Cu$_{4}$Au$_{7}$Ge [P4/mmm]; r2SCAN, from the Fermi surface; mean intraband plasma frequency 6.80 eV
hafnium trialuminide (HfAl$_{3}$) [P4/mmm]; Ziman's formula (on r2SCAN's electron-phonon coupling, with PBEsol's spin-orbit correction); phonon-limited TCR at 300 K (r2SCAN, including any SOC correction) 0.391 % per K
HfRhSi [P-62m]; PBEsol; V/N 15.4 Å³/atom
MgNiO$_{2}$ [P4/mmm]; r2SCAN+U, with HSE06's ε∞; static dielectric constant κ 10.4
Cd$_{2}$ZnAs$_{2}$ [I4$_{1}$/acd]; r2SCAN+rVV10; modulus of rigidity 22 GPa; elastic modulus 60 GPa
Mg$_{2}$Sb$_{2}$Te$_{5}$ [P-3m1], temperature: 900, bands: hse06, carriers: holes, doping: 19; strained cells' levels (r2SCAN, without spin-orbit coupling); DP constant for holes 3.8 eV
Ag$_{3}$Be$_{8}$Ga$_{2}$AlO$_{14}$ [P-3m1]; r2SCAN; total magnetic moment per atom 0.00 μB/atom
Cd$_{2}$B$_{9}$N$_{9}$ [P-1]; r2SCAN; total magnetic moment per atom 0.00 μB/atom